Computed values

diamond cubic Si in Fd-3m, Au on Si's site next to interstitial vanadium (V, which isn't a vacancy), charge +2, spin 1, about C2v symmetry, nucleus: V with 9 Si at 2.45 to 2.77 Å and 1 Au at 2.75 Å, part of the defect and with the most spin by PBEsol on HSE06 geometries (remark: not checked against measurements) => vanadium-51 quadrupolar coupling C_Q 3.07 MHz